a regular O atom near the interface of amorphous SiO2 on amorphous InGaZnO4 (model 2), 0.4 Å into the amorphous SiO2 from interface 1, total charge +1, reaction: O-H → H on another O, sought towards the channel's middle by r2SCAN (remark: one path at one site in one model; not checked against measurements) => E_a (forward) 0.18 eV, reverse activation energy 0.18 eV, energy of reaction (final minus initial state) 0.00 eV
the reaction CHCHCHCCHCHO* + O* → CHCHCHCCHCO* + OH* on Ir(111) by optB88-vdW//rev-vdW-DF2 (remark: the same calculation in rev-vdW-DF2 missed its lab check) => reaction barrier referenced to the separately adsorbed reactants 1.77 eV
gaseous AlCl2(OH), name: dichloro(hydroxo)aluminium by binary-encounter-Bethe (BEB) theory on Hartree-Fock orbitals with an ωB97M-V threshold (remark: not checked against measurements) => total electron ionization cross section at 12 eV 0.00958 Å², total electron ionization cross section at 15 eV 0.821 Å², total electron ionization cross section at 20 eV 3.24 Å², total electron ionization cross section at 30 eV 6.55 Å², total electron ionization cross section at 50 eV 9.34 Å², total electron ionization cross section at 70 eV 9.95 Å²
the gas-phase dissociative ionization e⁻ + HOCl → ClO + H⁺ + 2 e⁻ by ωB97M-V//ωB97X-D3(BJ) (remark: not checked against measurements) => thermochemical onset at 0 K 17.43 eV